C₃Cd₂N₆Zn [C2/m, no. 12], at 16 GPa; N12; lowest zone-centre optic mode frequency (negative when imaginary) 78.56 cm-1